Computed values

## Zr3GeO8 in I-42m, -2% (110) biaxial strain
DFT (PBEsol) results
energy relative to the unstrained cell: 9.989 meV/atom
mean in-plane stress, positive in tension: -7.541 GPa

## Ba2ZnGe in R3m
BEEF-vdW results
energy of formation: -0.38 eV/atom

## Ge5Si2C in P3m1, uniaxially strained by -0.75% along [11-20]
r2SCAN meta-GGA results
remark: without LO-TO splitting
top optical phonon: 743 cm-1

## Al4RuTi in Amm2
r2SCAN meta-GGA results
electron-phonon coupling constant λ: 0.274
electrons' mean free path at 300 K: 8.202 nm

## ZnPbSSe in P3m1
TM results
hole mass (harmonic mean over directions): 0.910 m_e

## Pd5CuTi2 in I4/mmm, -1.2% (001) biaxial strain
DFT-LDA results
net moment: 0.10 μB/atom

## LaBaS2F in P4/nmm, -1% (100) biaxial strain
r2SCAN+D4 results
volume: 25.6 Å³/atom

## Ge5SSe2Te2 in R3m
r2SCAN meta-GGA results
energy of formation: -0.09 eV/atom

## AuMo2 in Fmmm
MN15-L results
density of states within about 0.4 eV of the Fermi level: 0.729 states/eV per atom

## IrLiSe2 in R-3m, -1.5% (11-20) biaxial strain
revPBE0 results
computed smallest direct gap: 2.513 eV

## Ge4SSeTe2 in R3m, at 6 GPa
r2SCAN meta-GGA results
remark: without LO-TO splitting
top optical phonon: 246 cm-1

## double perovskite TaLa2NaO6
HSE06 hybrid DFT results
computed band gap: 5.74 eV